Calculated properties

- Ga–As bond-breaking step in the wet etching of GaAs (modeled by the Ga(OH)2(H2O)-AsH2 cluster) by CH3COOH(aq), 3 additional explicit water molecules, 1 M etchant, pathway in which the metal first binds the incoming group: ωB97M-V/SMD//B3LYP-D4 (remark: this method missed its lab check; in ωB97M-V/SMD it lies below a neighboring minimum, so is no barrier from that side; includes the metal's uptake of water; the metal may hold too few waters) Gibbs free energy difference ΔG at 25 °C of transition state 1 (Ga-O formation accompanied by H transfer) with respect to the sum of the isolated reactants -8.1 kJ mol⁻¹
- gaseous WF5(OH), name: pentafluoro(hydroxo)tungsten: G0W0@ωB97X-D3(BJ)//ωB97X-D3(BJ) (remark: not checked against measurements) EB of occupied level 7 (numbered from the HOMO, degenerate levels grouped) 18.3 eV, EB of occupied level 8 (numbered from the HOMO, degenerate levels grouped) 18.9 eV, EB of occupied level 9 (numbered from the HOMO, degenerate levels grouped) 20.4 eV, EB of occupied level 10 (numbered from the HOMO, degenerate levels grouped) 32.8 eV, EB of occupied level 11 (numbered from the HOMO, degenerate levels grouped) 36.7 eV, EB of occupied level 12 (numbered from the HOMO, degenerate levels grouped) 37.6 eV
- hydroxylated α-Al2O3(0001) (15.3 bridging OH/nm²), band of the antisymmetric deformation of CH3 bonded to C (2 modes per cell) at the reacting site after the step O-H* + Ru(EtCp)2 → O-Ru(EtCp)* + EtCpH, 1.4 nm² supercell: r2SCAN+rVV10 (remark: such values missed their lab check in r2SCAN+rVV10; the product may have lower forms) position of the band's lowest-lying mode in the harmonic approximation 1493 cm^-1, max. harmonic freq. in the band 1502 cm^-1, harmonic wavenumber for polarization perpendicular to the surface 1493 cm^-1, ν̃_harm for in-plane polarised light 1502 cm^-1
- substitutional H at a site 3.6 Å below the Cu(100) surface, H displaced to one side of the vacant site, energy includes forming the vacancy: r2SCAN+rVV10 on rescaled rev-vdW-DF2 geometries (remark: the same calculation in rev-vdW-DF2 missed its lab check on pure metals) E_sub(H_Cu), references ½ H2 gas and solid Cu 1.34 eV, E_segr from a like site at 5.4 Å depth to this site (negative if exothermic) 0.03 eV
- cubic calcium fluoride, V_F-O_F pair, charge state -1, C_2v symmetry: PBEsol at r2SCAN's lattice average distance between the defect O atom and 4 neighboring Ca atoms 2.215 Å
- amorphous ternary oxide containing indium and gallium in a mole ratio of 3 to 1, defects: none: r2SCAN (remark: such values missed their lab check; a learned potential made the glass) gallium-71 mean absolute C_Q (max of 8 quenched samples) 18.3 MHz, 1σ scatter of the mean quadrupole coupling constant magnitude C_Q of ⁷¹Ga over 8 quenched samples 1.3 MHz
- wurtzite aluminum nitride, Y_Al-Y_Al pair, charge -1, spin 1/2, about Cs symmetry, nucleus: Al with 4 N at 1.87 to 1.90 Å, 5.33 Å from the atom with the most spin: PBEsol on HSE06 geometries (remark: the isotropic part lacks core polarization) a_iso(²⁷Al) 37.0 MHz, b(²⁷Al) = (A∥ − A_iso)/2 0.92 MHz
- bare Mo(110) surface, ordered monolayer of the phosphonic acid C11H26NO3P (R-PO(OH)2 → RPO3H* + ½ H2, R = 11-aminoundecyl), packing density 4.77 molecules/nm², 1 per supercell: optB88-vdW on rev-vdW-DF2 geometries (remark: not checked against measurements; noisy by about 0.05 eV) φ (uncoated substrate) 4.85 eV
- beta-silicon nitride (P6_3/m, hexagonal), Ti_Si-Si_N pair, lowest-energy configuration for each charge state: r2SCAN (remark: the supercell may bias an open shell's anisotropy; not checked against measurements) lowest principal elastic dipole moment at charge 0 (positive sign: defect expands the lattice) -7.3 eV, P2 (q = 0), elastic dipole tensor eigenvalue with P1 ≤ P2 ≤ P3 (positive for expansion) 13.7 eV, largest principal value of the elastic dipole tensor in charge state 0 (positive for lattice expansion) 17.7 eV
- H-covered Ge(001)-2×1, neutral Al atom on Ge's site, 1.28 nm² cell: r2SCAN+rVV10 (remark: this method missed its lab check) segregation energy to the 6th atomic layer from the 9th (negative = energetically favored) 0.02 eV, ΔE_seg(9→1), site H lost to the gas phase as ½ H2, negative = favourable 0.31 eV
- initially clean Ru(0001) carrying 15.9 O per square nanometre, one impact of a neutral 25 eV Ar atom, incident at 0° to the surface normal, trajectory 0.79 Å from O (height 1.2 Å above the top) and 0.77 Å from a top-level Ru, 0 K slab, snapshot at peak projectile force: r2SCAN molecular dynamics (remark: one trajectory, not a mean) force on the bombarding species 22.7 eV/Å, distance between the projectile and the nearest Ru atom 1.85 Å, projectile depth below the topmost host atom (negative if above) -1.68 Å, projectile kinetic energy Ek 0.69 eV
- α-cristobalite SiO2(101) with 4.9 single silanols per nm², C atom (in C10H10LaO3; bonded to H and 2 C; C-C 1.38 to 1.42 Å) of the adsorbed product of the step O-La(C5H5)2* + O3 → O-La(C5H5)(C5H5O3)* (earlier: LaCp3 binds at O-H and loses Cp as CpH), coverage 0.61 per nm²: PBEsol ΔSCF on r2SCAN+rVV10 geometries (remark: not checked against measurements; the product may have lower forms; less sure, as electrons probably drifted into a level that the hole pulls down) core-level C 1s binding-energy shift (relative to C bonded to H, 2 C and La in gaseous LaCp3) 0.16 eV
- an intermediate of the gas-phase insertion NiCl2 + SiF2 → Ni(SiClF2)Cl, triplet, with both the old and the new bonds: r2SCAN-D4//ωB97X-D3(BJ) (remark: not checked against measurements) enthalpy relative to the separated reactants at 298 K -126.1 kJ mol⁻¹
- 3C-SiC (F-43m) with Zn on 6.25% of the C sites (3.0×10²¹ cm⁻³), periodic array of neutral dopants, at the undoped r2SCAN lattice, no spin-orbit coupling: HSE06 on r2SCAN geometries (remark: not checked against measurements; one dopant per cell can't show mixed charge states) number of free carriers per dopant atom in the host bands 0.00
- boron arsenide (F-43m, cubic), uniaxial deformation normal to the (111) planes, Poisson effect suppressed: PBEsol true tensile stress σ at ε = 16.5% 28.8 GPa, true tensile stress σ at ε = 18% 27.6 GPa
- clean monoclinic HfO2(-111) slab, O atom (bonded to C and Al, and to Hf of the surface) of intact adsorbed AlMe2(OiPr), adsorbate coverage of 0.76 per nm²: PBEsol ΔSCF on r2SCAN+rVV10 geometries (remark: its lab check passed, but had no case like this) O 1s core ionization energy (relative to the vacuum level of the surface with no adsorbate, calibrated using one experimental peak) 537.03 eV, EB(O 1s) − EB(substrate O 1s) 1.37 eV
- Si(100)-(2×1), with one H on each dimer atom, band of the skeletal bend at CH bonded to two C and Ru (mixed with the antisymmetric Ru-C stretch of CH bonded to two C and Ru; the lower in wavenumber of 2 such; one mode per cell) at the reacting site after the step Si-H* + Ru(EtCp)(dmpd) → Si-Ru(EtCp)* + Hdmpd (dmpd = 2,4-dimethylpentadienyl), 1.2 nm² cell: PBEsol (remark: not checked against measurements; the product may have lower forms; rough, from few k-points) infrared band strength per cell, summed over the two in-plane axes 7.8 km/mol
- periodic bulk crystal of LaCl3 (P63/m), etch reaction LaCl3(s) + CH3OH(g) → LaCl2(OCH3)(g) + HCl(g): rev-vdW-DF2//r2SCAN+rVV10 (remark: only r2SCAN+rVV10 has a lab check's verdict) total reaction energy per atom removed 3.52 eV
- chlorine transfer to the surface (AlCl3* → AlCl2* + Cl*) on Al-terminated RuAl(100) with an initial Al adatom density of 14.9 nm⁻², 1.07 nm² surface supercell: optB88-vdW//rev-vdW-DF2 (remark: the same calculation in rev-vdW-DF2 missed its lab check on clean surfaces' barriers; the layer is metastable; the clean surface's value is doubtful) ETS(covered) − ETS(clean), both relative to the gas phase 0.75 eV
- clean Pt(111) surface, C atom (bonded to H and 2 C, and to Pt of the surface; one of 5 alike) of intact adsorbed aniline, adsorbate coverage of 0.94 per nm²: PBEsol ΔSCF on r2SCAN+rVV10 geometries (remark: not checked against measurements) core-level C 1s binding-energy shift (relative to C bonded to H and 2 C in gaseous aniline, a mean over 5 such atoms, after adding the adsorbate-free surface's work function) 0.38 eV
- the reaction Ta((CH3)3CN)(HN(CH3)2)(N(CH3)2)2N* → Ta((CH3)3CN)(N(CH3)2)2N* + HN(CH3)2* on N-terminated ε-TaN(10-11): r2SCAN+rVV10//rev-vdW-DF2 (remark: the same calculation in rev-vdW-DF2 missed its lab check) ETS − EIS, with the adsorbed reactant as initial state 0.40 eV
- InGaZnO4 in the amorphous phase, O atom (bonded to 2 In and 2 Zn; 2.48 Å from the defect) at an O vacancy holding one H (charge -1; as H on metal; the missing O was bonded to 2 In and 1 Zn; nearest metals In at 1.8 Å, In at 1.9 Å, Zn at 2.2 Å, Ga at 2.8 Å and Ga at 3.0 Å): LAK on r2SCAN geometries (remark: such values missed their lab check; a learned potential made the glass; the structure isn't a minimum in HSE06; it may ionize in a larger cell; metals trap two of the electrons, and in HSE06 such forms are almost never as stable as charge +1) nuclear quadrupole coupling constant C_Q of ¹⁷O -2.59 MHz
- excess V atom in non-crystalline Si3N4, in charge state +1, EF = (E_VBM + E_CBM)/2, averaged over the most favourable site per cell: r2SCAN (remark: not checked against measurements; a learned potential made the glass; the guest binds to a flaw of the glass in some cells) E_sol (ref. bulk V) 0.74 eV, solution energy relative to an isolated V atom -3.91 eV
- zero-bias junction of w-Al0.67Sc0.33N(0001) with Ti-terminated TiN(111) on both sides, 8 cation planes thick, ordered alloy with zigzag chains of the rarer cation, rock-salt TiN strained to fit the film, single domain, with 1/3 O added for each outermost cation at its top interface, polarized away from the top interface: r2SCAN+rVV10 (remark: not checked against measurements; the electrode is strained by up to 5.6%; an interface reacted) out-of-plane lattice strain in the center of the film relative to bulk under the same in-plane strain 1.4 %